Simulation summary

With r²SCAN, we obtain for an O atom (bonded to 4 In; 3.62 Å from the defect) at interstitial H (charge +1; as a hydroxyl; nearest metals Zn at 2.6 Å, In at 2.6 Å, In at 2.7 Å, In at 2.7 Å and In at 2.8 Å) in amorphous 5:1:3 indium-gallium-zinc oxide (remark: not checked against measurements; a learned potential made the glass; without the cell's charged background, about 0.2 eV higher per unit of positive charge; with the core hole its sign may differ) an O 1s binding energy shift without final-state effects, relative to the O average in the defect-free film of -0.10 eV and a change in the atom's initial-state O 1s binding energy on introducing the defect of 0.25 eV.
Calculations on an O atom (of a hydroxyl; neighbours Zn at 2.02 Å (which has 4 O), In at 2.19 Å (6 O), In at 2.25 Å (6 O); H at 1.017 Å; 1.02 Å from the defect) at interstitial H (charge +1; as a hydroxyl; nearest metals Ga at 2.5 Å, In at 2.6 Å, Zn at 2.7 Å, In at 2.8 Å and Ga at 2.8 Å) in amorphous 2:3:1 indium-gallium-zinc oxide with r²SCAN (remark: not checked against measurements; a learned potential made the glass; without the cell's charged background, about 0.2 eV higher per unit of positive charge; with the core hole its sign may differ) yield an O 1s binding energy shift without final-state effects, relative to the O average in the defect-free film of 0.77 eV and a change in the atom's initial-state O 1s binding energy on introducing the defect of 1.20 eV.
With r²SCAN, we obtain for an O atom (bonded to 3 Ga and 1 Zn; 2.68 Å from the defect) at interstitial H (charge -1; as H on metal; nearest metals In at 1.8 Å, Ga at 2.0 Å, Zn at 2.0 Å, Ga at 2.8 Å and Ga at 3.1 Å) in amorphous 3:2:1 indium-gallium-zinc oxide (remark: not checked against measurements; a learned potential made the glass; usually not the lowest form at this charge; without the cell's charged background, about 0.2 eV higher per unit of positive charge; with the core hole its sign may differ) an O 1s binding energy shift without final-state effects, relative to the O average in the defect-free film of 0.80 eV and a change in the atom's initial-state O 1s binding energy on introducing the defect of 0.36 eV.
With r²SCAN, we obtain for an O atom (bonded to 3 Ga; 2.82 Å from the defect) at an O vacancy (charge 0; the missing O was bonded to 1 In and 3 Ga; nearest metals Ga at 1.4 Å, In at 2.0 Å, Ga at 2.3 Å, Ga at 2.6 Å and Ga at 3.5 Å) in amorphous 1:2:1 indium-gallium-zinc oxide (remark: not checked against measurements; a learned potential made the glass; with the core hole its sign may differ) an O 1s binding energy shift without final-state effects, relative to the O average in the defect-free film of 0.52 eV and a change in the atom's initial-state O 1s binding energy on introducing the defect of 0.20 eV.
With r²SCAN, we obtain for an O atom (bonded to 2 In and 1 Ga; 3.92 Å from the defect) at interstitial H (charge -1; as a hydroxyl; nearest metals In at 2.5 Å, In at 2.5 Å, In at 2.8 Å, In at 3.0 Å and In at 3.3 Å) in amorphous indium gallium oxide with an atomic In:Ga ratio of 3:1 (remark: not checked against measurements; a learned potential made the glass; it may ionize in a larger cell; metals trap two of the electrons, and in HSE06 such forms are almost never as stable as charge +1; includes a lasting rearrangement of the glass; without the cell's charged background, about 0.2 eV higher per unit of positive charge; with the core hole its sign may differ) an O 1s binding energy shift without final-state effects, relative to the O average in the defect-free film of 0.06 eV and a change in the atom's initial-state O 1s binding energy on introducing the defect of -0.27 eV.
Calculations on an O atom (bonded to 1 In and 3 Ga; 2.93 Å from the defect) at an O vacancy with one H 3.3 Å away (charge -1; as H on metal; the missing O was bonded to 1 In and 2 Ga; the metals nearest to the vacant site are In at 1.5 Å, Ga at 1.7 Å, Ga at 2.7 Å, Ga at 3.5 Å and In at 3.7 Å) in amorphous indium gallium oxide with an atomic In:Ga ratio of 1:1 with r²SCAN (remark: not checked against measurements; a learned potential made the glass; metals trap two of the electrons, and in HSE06 such forms are almost never as stable as charge +1; without the cell's charged background, about 0.2 eV higher per unit of positive charge; with the core hole its sign may differ) yield an O 1s binding energy shift without final-state effects, relative to the O average in the defect-free film of 0.12 eV and a change in the atom's initial-state O 1s binding energy on introducing the defect of 0.15 eV.
Calculations on an O atom (bonded to 1 In and 2 Ga; 3.81 Å from the defect) at an O vacancy with one H 2.3 Å away (charge -1; as H on metal; the missing O was bonded to 3 In; the metals nearest to the vacant site are In at 1.5 Å, In at 1.9 Å, In at 2.3 Å, In at 3.1 Å and In at 3.5 Å) in amorphous 10:1:1 indium-gallium-zinc oxide with r²SCAN (remark: not checked against measurements; a learned potential made the glass; it may ionize in a larger cell; metals trap two of the electrons, and in HSE06 such forms are almost never as stable as charge +1; without the cell's charged background, about 0.2 eV higher per unit of positive charge; with the core hole its sign may differ) yield an O 1s binding energy shift without final-state effects, relative to the O average in the defect-free film of -0.01 eV and a change in the atom's initial-state O 1s binding energy on introducing the defect of -0.08 eV.
With r²SCAN, we obtain for an O atom (bonded to 3 In and 1 Ga; 3.87 Å from the defect) at interstitial H (charge +1; as a hydroxyl; nearest metals In at 2.5 Å, In at 2.5 Å, In at 2.8 Å, In at 3.0 Å and In at 3.1 Å) in amorphous indium gallium oxide with an atomic In:Ga ratio of 2:1 (remark: not checked against measurements; a learned potential made the glass; without the cell's charged background, about 0.2 eV higher per unit of positive charge; with the core hole its sign may differ) an O 1s binding energy shift without final-state effects, relative to the O average in the defect-free film of 0.64 eV and a change in the atom's initial-state O 1s binding energy on introducing the defect of 0.09 eV.